First-principles data

GGA-PBEsol run on Al₄Zr₂C₅ (space group R3̄m), point defect Mn_Al (site 1 of 2), 1 in 12 finished: substitution energy E_sub = 0.7 eV
HSE06 hybrid DFT run on MgAg2SiS4 (space group I-42m) finished: calculated maximum gap around the Fermi energy = 2.623 eV, calculated energy gap between occupied and unoccupied states = 2.623 eV